DFT results

Formula & Space group & Case & Functional & Remark & Result \\
\hline
gaseous Cu(py) & - & name: (pyridine)copper & ωB97M-V//ωB97X-D3(BJ) & not checked against measurements & ionization energy (adiabatic) 5.31 eV \\
reaction cyclo[CH(SiCl2)CHCHCHCH]* → cyclo[CH(SiCl)CHCHCHCH]* + Cl* on Si-terminated ZrSi2(021) (axes c < a < b) & - & - & optB88-vdW//rev-vdW-DF2 & not checked against measurements & reaction energy with each species adsorbed separately -0.55 eV \\
bare anatase-phase TiO$_2$ (101) substrate & - & C atom (in C5HF6O2; bonded to H and 2 C) of reacted hexafluoroacetylacetone (enol) (split into C5HF6O2 (on Ti) and H (on O)), surface concentration Γ = 0.86 nm⁻² & PBEsol ΔSCF on r2SCAN+rVV10 geometries & not checked against measurements; other products may be lower & C 1s core-level shift relative to C bonded to H and 2 C in gas-phase Hhfac -1.54 eV \\
elemental silicon & - & S substitutional, charge +1, spin 1/2, about C3v symmetry, nucleus: Si with 4 Si at 2.36 to 2.37 Å, 8.06 Å from the atom with the most spin, mean of 3 alike & PBEsol on HSE06 geometries & the isotropic part lacks core polarization & ²⁹Si isotropic hyperfine coupling constant -12.7 MHz; axial spin-dipolar term b of the ²⁹Si A-tensor (A∥ = a$_{iso}$ + 2b) -0.33 MHz \\
β-Si3N4(0001) with 6.0 OH and 6.0 NH per nm² & - & reaction O-H* + Mo(NMe2)4 → O-Mo(NMe2)3* + HNMe2 (Mo(NMe2)4 = tetrakis(dimethylamido)molybdenum), 1.50 nm² cell & HSE06-D3(BJ)//r2SCAN+rVV10 & r2SCAN+rVV10 missed its lab check on barriers; from a constrained structure, not a true saddle; the slab has a lower form & activation barrier from the adsorbed state 0.56 eV; apparent activation energy relative to the separated reactants -0.39 eV \\
diamond (carbon) & - & interstitial Al, defect charge of -1 & r²SCAN & - & Al self-force constant along the softest principal axis 25.6 eV/Å²; on-site IFC of Al (intermediate axis) 36.0 eV/Å²; maximum principal value of the onsite force-constant tensor Φ$_{ii}$ of the aluminum atom 41.7 eV/Å² \\
clean (111) facet of Pt & - & reaction Mo(NMe2)4 → Mo(NMe2)3* + NMe2* (Mo(NMe2)4 = tetrakis(dimethylamido)molybdenum), 1.07 nm² surface unit cell, gas-phase pressure of 10 Pa & transition-state theory on optB88-vdW//r2SCAN+rVV10 & r2SCAN+rVV10 missed its lab check on sticking probabilities; a higher saddle may lie on the way; crowded by its periodic images; its electronic state is in doubt; other bonds change too; the product can fall back, so it assumes a further step that takes 1 s & log10 of the net rate per site in s⁻¹ at 150 °C, ignoring competing reactions -0.4; log10 of the net rate per site in s⁻¹ at 250 °C, ignoring competing reactions 0.0; log10 of the net rate per site in s⁻¹ at 350 °C, ignoring competing reactions 0.3; log10 of the net rate per site in s⁻¹ at 450 °C, ignoring competing reactions 0.6 \\
tetragonal Hf$_{0.5}$Zr$_{0.5}$O$_2$ in P42/nmc with Si at 6.25% of the cation sites and uncompensated O vacancies at 3.12% of the O sites & - & fully relaxed Hf$_{15}$Zr$_{15}$Si$_2$O$_{62}$ supercell, one special quasi-random structure & PBEsol & the same calculation in r2SCAN+rVV10 missed its lab check; the tetragonal cell is distorted, and is tetragonal only on average & one third of the trace of the static dielectric tensor at fixed strain 36.0; lowest eigenvalue of the clamped static dielectric tensor 20.1; second-largest principal static permittivity at constant strain 36.9; largest principal low-frequency dielectric constant, clamped (fixed strain) 51.2 \\
CH3CH2CH2CH2 adsorbed on W(110) & - & - & RPBE//rev-vdW-DF2 & the same calculation in rev-vdW-DF2 missed its lab check & formation energy w.r.t. CH$_4$(g) + H$_2$(g) 2.87 eV \\
substrate-free film of 7 cation planes cut parallel to (100) from a halite-type MgO crystal (Fm-3m) & - & 3×3 cell, bare, doped with 1 Ca for Mg per 79 Å² cell, dopants in the outermost cation layer & r2SCAN+rVV10 & not checked against measurements & solution energy (taking up rock-salt CaO and giving off rock-salt MgO) 0.014 eV per Ca; vacuum-level offset of the doped film minus that of the undoped film (dopant-side face relative to the opposite face) -0.40 eV \\
the reaction Nb(Cp)* + H* → Nb* + CpH* on Si-terminated NbSi2(10-12) & - & - & harmonic transition-state theory on RPBE//rev-vdW-DF2 & the saddle has no imaginary mode on a rigid slab; the saddle is only one stage's, and another may be higher; the barrier may be too low, as DFT didn't follow the whole path; DFT didn't follow the whole path & common logarithm of the rate constant of the forward reaction in s⁻¹ per site, at 200 °C and unit coverages -31.4; common logarithm of the rate constant of the forward reaction in s⁻¹ per site, at 300 °C and unit coverages -23.9; common logarithm of the rate constant of the forward reaction in s⁻¹ per site, at 400 °C and unit coverages -18.5 \\
MgNiGe & Pnma & r2SCAN-optimized geometry with lattice parameters b < a < c & LAK + Boltzmann transport with a constant relaxation time & the same calculation in r2SCAN missed its lab check on Hall coefficients for a constant mean free path; the mean Hall coefficient's sign depends on the scattering that is assumed; so anisotropic that a polycrystal's value can lie far from the mean & low-field ordinary Hall constant at 295 K for a field applied along the a direction (positive if hole-like) 2.53 ×10⁻¹⁰ m³/C; ordinary Hall effect (OHE) coefficient in a weak b-axis magnetic field at 295 K (negative for electrons) 1.02 ×10⁻¹⁰ m³/C; ordinary Hall coefficient R$_0$ in the low-field limit (T = 295 K, H ∥ c, negative for electrons) 1.83 ×10⁻¹⁰ m³/C; orientation-averaged normal Hall coefficient at 295 K (low field, negative for n-type conduction) 1.79 ×10⁻¹⁰ m³/C \\
the second intermediate in the aqueous cleavage of the Si-F bond of Si(OSiH3)(OH)2-F (a cluster model of fluorinated SiO2) by acid hydrolysis with H3O⁺ & - & 3 further explicit waters, etchant at 1 mol/L, associative path; at this point: adduct & ωB97M-V/SMD//B3LYP-D4 & - & Wiberg bond order between the central Si and the leaving F 0.49; IAO charge on the central Si atom 1.93 e; IAO charge on the leaving F -0.66 e \\
the gas-phase ligand exchange CrO2Cl2 + AlH3 → CrH(O)2Cl + AlH2Cl & - & - & PBE0-D3(BJ)//ωB97X-D3(BJ) & not checked against measurements; a species has a lower, rearranged form & ΔH$_{rxn}$ at 298 K -71.7 kJ mol⁻¹ \\
*SiCl$_2$OCH(CH$_2$N(CH$_3$)$_2$)(CH$_3$) → *SiClOCH(CH$_2$N(CH$_3$)$_2$)(CH$_3$) + *Cl on NiSi(111) (Ni/Si-term.) & - & - & rev-vdW-DF2 & - & d$_{TS}$(Si-Cl), breaking bond 2.78 Å; rigid-slab imaginary frequency at the first-order saddle point, given as a positive number 72 cm^-1; Bader charge on the adsorbate in the transition state (net) -0.41 e; ZPE correction to the forward barrier -0.01 eV \\
gas-phase reaction Ga(OH)3 → Ga(OH)2 + OH & - & - & a collision-limit estimate on ωB97M(2)//PBE0-D3(BJ) & not checked against measurements & maximum possible log10 k∞ at 200 °C, k∞ in s⁻¹ -29.0; maximum possible log10 k∞ at 300 °C, k∞ in s⁻¹ -20.7; maximum possible log10 k∞ at 400 °C, k∞ in s⁻¹ -15.0 \\